{"formula": "L12 CuAu3", "case": "-1% biaxial strain in the (111) plane", "xc": "TM", "remark": "doubtful", "D(E) averaged from about 0.2 eV below to about 0.2 eV above EF [states/eV per atom]": 0.310, "mean carrier speed at the Fermi energy [10⁵ m/s]": 8.733}
{"formula": "Ta2WVC4", "sg": "R-3m", "xc": "vdW-DF3-opt2", "D(E) averaged from about 0.2 eV below to about 0.2 eV above EF [states/eV per atom]": 0.369}
{"formula": "Al2B2N3As", "sg": "R3m", "xc": "r²SCAN", "D(E) averaged from about 0.2 eV below to about 0.2 eV above EF [states/eV per atom]": 0.062}
{"formula": "TiV2CrN4", "sg": "Cmmm", "xc": "GGA-PBEsol", "remark": "doubtful", "D(E) averaged from about 0.2 eV below to about 0.2 eV above EF [states/eV per atom]": 0.795, "spin polarisation near the Fermi level [%]": -1.65, "largest on-site spin moment [μ_B]": 1.670}
{"formula": "CdCu7", "sg": "Fm-3m", "case": "on the lattice of Cu7In", "xc": "HSE06", "D(E) averaged from about 0.2 eV below to about 0.2 eV above EF [states/eV per atom]": 0.250}
{"formula": "MgPb2NSb", "sg": "P4/mmm", "xc": "OFR2", "D(E) averaged from about 0.2 eV below to about 0.2 eV above EF [states/eV per atom]": 0.328}
{"formula": "Mn2NiCo", "sg": "P-6m2", "case": "on the lattice of CoNiPt2", "xc": "LDA", "D(E) averaged from about 0.2 eV below to about 0.2 eV above EF [states/eV per atom]": 1.411, "spin polarisation near the Fermi level [%]": -45.08, "largest on-site spin moment [μ_B]": 3.378}
{"formula": "Zr2B3", "sg": "Cmcm", "case": "+2% uniaxial strain along [001]", "xc": "vdW-DF2", "D(E) averaged from about 0.2 eV below to about 0.2 eV above EF [states/eV per atom]": 0.385}
{"formula": "PbGe2C", "sg": "P3m1", "case": "on the lattice of SnGe2C", "xc": "mBEEF", "D(E) averaged from about 0.2 eV below to about 0.2 eV above EF [states/eV per atom]": 0.272}
{"formula": "Zr3S4Te2", "sg": "P3m1", "xc": "rev-vdW-DF2", "D(E) averaged from about 0.2 eV below to about 0.2 eV above EF [states/eV per atom]": 0.280}
{"formula": "Ta2SiC", "sg": "P63/mmc", "case": "on the lattice of Zr2SiC", "xc": "vdW-DF3-opt1", "D(E) averaged from about 0.2 eV below to about 0.2 eV above EF [states/eV per atom]": 0.417}
{"formula": "B1 ZnTe", "xc": "vdW-DF3-opt2", "D(E) averaged from about 0.2 eV below to about 0.2 eV above EF [states/eV per atom]": 0.545, "mean carrier speed at the Fermi energy [10⁵ m/s]": 6.497}
{"formula": "In3P2Sb", "sg": "I4/mmm", "case": "at 2 GPa", "xc": "r²SCAN+SOC", "D(E) averaged from about 0.2 eV below to about 0.2 eV above EF [states/eV per atom]": 0.471}
{"formula": "Rh2SiAs", "sg": "Pmc21", "xc": "HSE12", "D(E) averaged from about 0.2 eV below to about 0.2 eV above EF [states/eV per atom]": 0.106}
{"formula": "Sr2Au6In", "sg": "Fm-3m", "xc": "vdW-DF-cx", "remark": "doubtful", "D(E) averaged from about 0.2 eV below to about 0.2 eV above EF [states/eV per atom]": 0.244}
{"formula": "Pt3PdGeSi3", "sg": "R3", "case": "on the lattice of PdNi3GeSi3", "xc": "r²SCAN-L", "D(E) averaged from about 0.2 eV below to about 0.2 eV above EF [states/eV per atom]": 0.356}
{"formula": "Ni4Pd5", "sg": "Immm", "xc": "EV93", "D(E) averaged from about 0.2 eV below to about 0.2 eV above EF [states/eV per atom]": 1.482, "spin polarisation near the Fermi level [%]": -79.13, "largest on-site spin moment [μ_B]": 0.874}
{"formula": "Ag2AuAl", "sg": "P4/mmm", "xc": "LDA", "D(E) averaged from about 0.2 eV below to about 0.2 eV above EF [states/eV per atom]": 0.273, "mean carrier speed at the Fermi energy [10⁵ m/s]": 9.566}
{"formula": "Au4Ti", "sg": "I4/m", "xc": "r²SCAN", "D(E) averaged from about 0.2 eV below to about 0.2 eV above EF [states/eV per atom]": 0.649}
{"formula": "Pd8TeS", "sg": "P-4", "xc": "vdW-DF", "D(E) averaged from about 0.2 eV below to about 0.2 eV above EF [states/eV per atom]": 0.481}
{"formula": "GaPt3Y4", "sg": "Pmm2", "case": "+1% biaxial strain in the (001) plane", "xc": "r²SCAN+SOC", "D(E) averaged from about 0.2 eV below to about 0.2 eV above EF [states/eV per atom]": 0.623}
{"formula": "NbMoCN", "sg": "C2/m", "xc": "MS-PBEl", "D(E) averaged from about 0.2 eV below to about 0.2 eV above EF [states/eV per atom]": 0.456}
{"formula": "MnHfSb", "sg": "P4/nmm", "case": "on the lattice of TiMnSb", "xc": "N12", "D(E) averaged from about 0.2 eV below to about 0.2 eV above EF [states/eV per atom]": 0.727}
{"formula": "V2SiGe", "sg": "Pmmm", "case": "on the lattice of Ti2SiGe", "xc": "rev-vdW-DF2", "D(E) averaged from about 0.2 eV below to about 0.2 eV above EF [states/eV per atom]": 0.956, "mean carrier speed at the Fermi energy [10⁵ m/s]": 3.688}